Calculated properties

[DD-RSH-CAM] BeAg2SnS4 (I-4), V substituting for Sn, 1 in 4 (remark: doubtful): theoretical widest gap near the Fermi level = 1.873 eV
[N12] thallium niobium oxide (Tl₃NbO₄) (Imm2, no. 44), lead substituting for thallium (Pb_Tl) (3-fold site), 1 out of 12: theoretical widest gap near the Fermi level = 2.493 eV, theoretical gap between filled and empty levels = 0.000 eV